Simulation summary

ScPbIO6 (P312), neutral Cu interstitial, 27-atom cell, from the pure elements | r2SCAN meta-GGA (remark: doubtful: two programs disagree under PBEsol) | formation energy 1.26 eV
Ca2Cu2AsSb (P-6m2), neutral H interstitial, 24-atom cell, from the pure elements | DFT (PBEsol) | formation energy 0.17 eV
Ti5Si (R32), neutral Si-site vacancy, 24-atom cell, Ti-rich | PET-OMAD-S (machine-learned potential) | formation energy 2.04 eV
AsS2, neutral As-on-S antisite defect (next to 1 S) in a sheet, 30-atom cell, S-rich | vdW-DF2 (remark: doubtful: it includes the strain energy of another functional's geometry) | formation energy 1.11 eV
SrZnBiSb (C2/m), neutral Sb-on-Bi antisite defect, 32-atom cell, from the pure elements | SOGGA (remark: doubtful: it includes the strain energy of another functional's geometry) | formation energy -0.05 eV
In5Sn2Bi4 (P2/m), neutral Bi-on-Sn antisite defect, 33-atom cell, from the pure elements | HSE06 hybrid DFT (remark: doubtful: it includes the strain energy of another functional's geometry) | formation energy -0.07 eV
InGa7Te3Se5 (P3m1), neutral Te-on-Se antisite defect (site 1 of 5), 48-atom cell, from the pure elements | HSE06+D3(BJ) (remark: doubtful: it includes the strain energy of another functional's geometry) | formation energy 0.38 eV
Pd3Ni3Sn2 (Pmmm), neutral Pd-site vacancy (next to 6 Ni, 2 Pd and 4 Sn), 32-atom cell, from the pure elements | GAM (remark: doubtful: it includes the strain energy of another functional's geometry) | formation energy 2.03 eV
TaNbMoP3 (Cm), neutral Ta-on-Mo antisite defect, 36-atom cell, from the pure elements | vdW-DF3-opt1 (remark: doubtful: it includes the strain energy of another functional's geometry) | formation energy -0.70 eV
TaNb14Mo (P4/mmm), neutral Nb-site vacancy (site 5 of 5), 32-atom cell, from the pure elements | r2SCAN+SOC (remark: doubtful: it includes the strain energy of another functional's geometry) | formation energy 2.95 eV
Nb2CuZn3 (P63/mmc), neutral Cu vacancy, 36-atom cell, from the pure elements | r2SCAN+D3(BJ) | formation energy 1.97 eV
Ba4AsSe2 (P2_1/m), neutral Se-on-As antisite defect, 28-atom cell, from the pure elements | HSE06 hybrid DFT (remark: doubtful: it includes the strain energy of another functional's geometry) | formation energy -0.88 eV
Ti6NO2 (P-31m), neutral interstitial O, 27-atom cell, from the pure elements | BLYP (remark: doubtful: it includes the strain energy of another functional's geometry) | formation energy -4.75 eV
AgSnSb (F-43m), neutral Sb-site vacancy, 24-atom cell, from the pure elements | WC | formation energy 1.00 eV
TiTaNb3 (P-1), neutral Ti-site vacancy, 30-atom cell, from the pure elements | optB88-vdW (remark: doubtful: it includes the strain energy of another functional's geometry) | formation energy 2.72 eV
Ta2NbVO10 (Amm2), neutral O vacancy (site 4 of 6), 28-atom cell, from the pure elements | HSE06 hybrid DFT | formation energy 3.83 eV
K2YBiS4 (P2/m), neutral K-site vacancy (site 1 of 2), 32-atom cell, from the pure elements | SevenNet-0 (machine-learned potential) | formation energy 2.25 eV
WGeAs (C2/m), neutral interstitial Ge, 36-atom cell, from the pure elements | r2SCAN+D3(BJ) | formation energy 4.32 eV
Na4TiO4 (P-1), neutral Na-site vacancy (site 1 of 4), 36-atom cell, from the pure elements | r2SCAN+rVV10 (remark: doubtful: it includes the strain energy of another functional's geometry) | formation energy 4.39 eV
BaCa2Ti2H14 (I4/mmm), neutral H-site vacancy (4-fold site), 38-atom cell, from the pure elements | HSE06 hybrid DFT | formation energy 0.65 eV
ordered GaAs0.4Sb0.6 (Cm), neutral Ga-site vacancy (site 2 of 5), 30-atom cell, from the pure elements | DFT-LDA (remark: doubtful: it includes the strain energy of another functional's geometry) | formation energy 2.91 eV
RuPt (P4/nmm), neutral Pt-site vacancy, 36-atom cell, Ru-rich | DFT (PBEsol) (remark: doubtful) | formation energy 1.72 eV
Ba2AuP (R-3m), neutral P-site vacancy, 28-atom cell, from the pure elements | PET-OMat-S (machine-learned potential) | formation energy 2.06 eV
GaAlO3 (Cm), neutral Ga-on-Al antisite defect (site 1 of 3), 30-atom cell, from the pure elements | r2SCAN meta-GGA | formation energy 3.30 eV
Rb4HCl2Br (P2/m), neutral Rb-site vacancy (next to 2 Br, 3 Cl and 1 H), 32-atom cell, from the pure elements | r2SCAN+D3(BJ)-ATM | formation energy 3.83 eV
MgZnAl4O8 (R3m), neutral Mg vacancy, 56-atom cell, from the pure elements | PET-OMat-S (machine-learned potential) | formation energy 8.04 eV
Na5InS4 (P2_1/m), neutral S-site vacancy (site 2 of 3), 40-atom cell, from the pure elements | MS0 (remark: doubtful: it includes the strain energy of another functional's geometry) | formation energy 2.84 eV
RbZn4As3 (P4/mmm), neutral F interstitial, 32-atom cell, from the pure elements | DFT (PBEsol) | formation energy -2.35 eV
Ni3Au3InSn5 (P3m1), neutral Ni-site vacancy (site 1 of 3), 36-atom cell, from the pure elements | DFT (PBEsol) | formation energy 0.74 eV
ScPtZn (Cmcm), neutral B interstitial, 36-atom cell, from the pure elements | rev-vdW-DF2 (remark: doubtful: it includes the strain energy of another functional's geometry) | formation energy 1.55 eV
HfWSi (Pnma), neutral Hf vacancy, 24-atom cell, from the pure elements | HSE06 hybrid DFT (remark: doubtful: it includes the strain energy of another functional's geometry) | formation energy 4.16 eV
CoCuAl (P3m1), neutral Cu vacancy, 27-atom cell, from the pure elements | DFT (PBEsol) | formation energy 1.34 eV